compound & space group & system & functional & E_ads of CO (r2SCAN) [eV] \\
\hline
NdRh₂GeSi & P4/mmm & (0 0 1) face, slab: large & r²SCAN & -1.454 \\
CaNi₄P₃ & P4/mmm & (1 0 2) face & r²SCAN & -1.44 \\